Computed values

HSE06 hybrid DFT run on NaLiBe2N2 in I4/mcm finished: total magnetic moment per atom = 0.00 μ_B/atom
DFT (PBE) run on ZnV₂O₆ in I4/mmm, No. 139 finished: crystal density = 1.75 g/cc, formation energy ΔEcp relative to the most competing phases = -29 meV per atom, cohesive energy Ec = 5.58 eV atom⁻¹ [expt.: ZnV2O6 (C2): density = 4350 kg/m³]